Calculated properties

Hf5FeAg4 (P4/mmm) by MACE-MPA-0 (machine-learned potential) => K0 113 GPa
P2SeS2O2 (C2/c, #15) by r2SCAN+D3(BJ) => atomic volume 20.1 Å³ per atom
ordered MgSi0.25Ge0.75P0.5As1.5 (P1, #1), +1.5% uniaxial strain along [001], other dimensions held by PBEsol => me* 0.11 m₀
ordered TaGa0.75Al0.25 (Pmm2, #25) by r²SCAN => atomic volume 16.2 Å³ per atom
ordered Sc2CS0.5Te0.25Se0.25 (Imm2, #44) by AM05 => calculated electronic band gap 0.00 eV
Sr2PtAl (R3m, #160) by PBEsol => formation energy -0.61 eV per atom
Al3ScO6 (R-3) by MACE-MPA-0 (machine-learned potential) => G_Hill 75.78 GPa, VRH Young's modulus 200.4 GPa, single-crystal elastic constant C11 289.3 GPa, single-crystal elastic constant C12 139.1 GPa, single-crystal elastic constant C13 142.3 GPa, single-crystal elastic constant C33 267.1 GPa
ZrTi2PdNi3P4 (Pm, #6), +3% biaxial strain in the (001) plane, other dimensions held by r²SCAN (remark: doubtful) => strain energy 25.89 meV atom⁻¹
Rb5LiSbAs (R3m) by LAK => mh* (harmonic average over directions) 1.356 m₀
Mo3GaC2 (P63/mmc, #194) by TPSS => calculated electronic band gap 0.00 eV
CaCrH6 (R-3) by PBEsol+DMFT => largest lasting magnetic moment of any d shell in the paramagnetic regime 3.084 μ_B, largest instantaneous d-electron local moment 3.311 μ_B
Mg2Ru3O8 (C2/m, #12) by r²SCAN => atomic volume 10.9 Å³ per atom
C8H8BrNO2 (P21, #4), +4.5% shear strain between [100] and [010] by r2SCAN+D3(BJ) (remark: doubtful) => me* 5.48 m₀
TlCuO2 (P63/mmc) by TM => density of states within about 0.2 eV of the Fermi energy 0.536 states/eV per atom
Cd8SeTe7 (Pmm2), on the lattice of Hg8SeTe7 by PBEsol => G_Hill 14.41 GPa, VRH Young's modulus 38.59 GPa, ν_VRH 0.339, longitudinal wave velocity of the polycrystalline aggregate 3.209 km/s, transverse elastic wave velocity in the polycrystal 1.583 km/s
TaAu2 (P6/mmm, #191) by MACE-MPA-0 (machine-learned potential) => K0 223 GPa
HfMn2Ni9 (P4/mmm), -1.5% uniaxial strain along [100] by PBEsol => total magnetic moment per atom 0.73 μB per atom
VMo3S7Se (Cm, #8), -3% uniaxial strain along [001], other dimensions held by r2SCAN+D3(BJ) => density of states within about 0.4 eV of the Fermi energy 0.302 states/eV per atom, strain energy 11.56 meV atom⁻¹, uniaxial stress (+ tensile, − compressive) -7.068 GPa
CrNi3Al2 (Cmmm, #65), spins parallel by PBEsol => atomic volume 11.7 Å³ per atom
Ni2In-type calcium dihydride (P63/mmc, #194), started as P63/mmc by B3PW91 => onset energy of strong light absorption (abs. coeff. 10/μm) 3.944 eV, reflectance R at λ = 589 nm 13.13 %, n at 589 nm 2.136, k (589 nm) 0.000, n at 193 nm 2.628, k (193 nm) 1.800
ordered ReSSe0.5Te0.5, two-dimensional (2D) nanosheet, on the lattice of W2S2SeTe by r²SCAN => nearest-neighbor distance averaged over all atoms 2.455 Å, distance between the outermost atomic planes 3.366 Å, average Re-site bond length (6 nearest neighbors) 2.521 Å
Ca2CuGe2 (C2/m, #12), +1% uniaxial strain along [100] by PBEsol => atomic volume 20.8 Å³ per atom
ZrSi6C3Ge4 (Imm2) by PET-OMAD-S (machine-learned potential) => wavenumber of the lowest-lying optical phonon at the Brillouin zone centre (negative if imaginary) 18.50 cm^-1
Mg3WNi12 (P4/mmm) by PBEsol+SOC => total magnetic moment per atom 0.15 μB per atom
Ba5YC6 (C2/m, #12), +0.75% uniaxial strain along [010] by PBEsol => distance from C to its farthest first-shell neighbor 2.447 Å, average transverse strain -0.341 %
ScTiCu2Si2 (P21/m, #11) by r²SCAN => average Ti-site bond length (16 nearest neighbors) 2.949 Å
IrCo5Ag2 (Amm2), +1% uniaxial strain along [001] by PBEsol => atomic volume 12.7 Å³ per atom
Zn2SeO (P-4m2, #115) by PBEsol+U => me* 0.13 m₀
Nb (Fd-3m) by HSEsol => calculated electronic band gap 0.00 eV [experimental value: Nb (phase not stated): band gap = 0 eV (a metal, no gap)]
RbPb2F5 (I4/mmm, #139) by vdW-DF3-opt2 => G_Hill 15.69 GPa, VRH Young's modulus 40.23 GPa, single-crystal elastic constant C11 94.52 GPa, single-crystal elastic constant C12 34.87 GPa, single-crystal elastic constant C13 7.88 GPa
Hf3Ir2PdGaAl2 (Amm2, #38) by PBEsol => formation energy -0.87 eV per atom
rhombohedral S (R-3), at 1 GPa by r2SCAN+D3(BJ) => mh* (harmonic average over directions) 2.124 m₀